First-principles data

We ran HSE06 on tetragonal NiYSiN in P4/nmm (remark: doubtful: it includes the strain energy of another functional's geometry) and found that its formation energy is -1.19 eV per atom. When monoclinic Sr4PN3 in Cm is calculated with r²SCAN+SOC, the formation energy is -0.72 eV per atom. When SnGe8C in R3m is calculated with PBEsol, the formation energy is 0.32 eV per atom. We ran r²SCAN+D3(BJ)-ATM on orthorhombic NbRb2SeI2Br3 in Fmm2 (remark: doubtful: it includes the strain energy of another functional's geometry) and found that its formation energy is -1.48 eV per atom. We ran r²SCAN on rhombohedral In2LaNaBr6 in R3 and found that its formation energy is -1.66 eV per atom. When SrCaAu2Zn2 in P-3m1 is calculated with r²SCAN+D3(BJ)-ATM+SOC, the formation energy is -0.64 eV per atom. We ran r²SCAN+D3(BJ)-ATM on tetragonal InPd5As in P4/mmm and found that its formation energy is -0.54 eV per atom. We ran HSE06 on tetragonal YbK2Cl4 in I4/mmm and found that its formation energy is -2.23 eV per atom. When TaMo2Cu6Al3 in Cmmm is calculated with HSE06, the formation energy is -0.03 eV per atom. When tetragonal ordered ZrSi1.5Ge0.5C2 in I-4m2 is calculated with HSE06, the formation energy is 0.10 eV per atom. When tetragonal ordered ZrVSn0.75Ge0.25 in I4mm is calculated with PET-MAD-S 1.6 (machine-learned potential), the formation energy is -0.44 eV per atom. When trigonal Mg7CaO8 in P3m1 is calculated with LDA (remark: doubtful: it includes the strain energy of another functional's geometry), the formation energy is -2.99 eV per atom. When rhombohedral NiIr4 in R-3m is calculated with PET-OMat-S (machine-learned potential), the formation energy is 0.02 eV per atom. When cubic AgCa2Si in Fm-3m is calculated with WC, the formation energy is -0.43 eV per atom. When monoclinic ZnPb3SeTe3 in Pm is calculated with PBEsol, the formation energy is -0.30 eV per atom. We ran r²SCAN on sulvanite Cu3NbS4 in P-43m and found that its formation energy is -0.74 eV per atom. We ran PBEsol on cubic ordered HgTe0.75Se0.25 in P-43m and found that its formation energy is -0.15 eV per atom. When tetragonal ZnP2 in I4_122 is calculated with SOGGA, the formation energy is -0.15 eV per atom. In the lab, ZnP2 (phase not stated) shows a formation enthalpy of -24.3 kcal/mol, or -0.351 eV/atom (298 K). When CsClF6 in R-3 is calculated with PET-MAD-S 1.6 (machine-learned potential), the formation energy is -1.31 eV per atom. When rhombohedral Ga7P4Sb3 in R3m is calculated with r²SCAN, the formation energy is -0.31 eV per atom. We ran PBEsol on rhombohedral ZnK2GeCl6 in R3 and found that its formation energy is -1.40 eV per atom. When tetragonal GaHg2CuS4 in I-42m is calculated with PET-OMat-S (machine-learned potential), the formation energy is -0.34 eV per atom. When orthorhombic NiPdW in Cmcm is calculated with HSE06, the formation energy is 0.02 eV per atom. When MgSnP2 in I-42d is calculated with GAM, the formation energy is -0.10 eV per atom.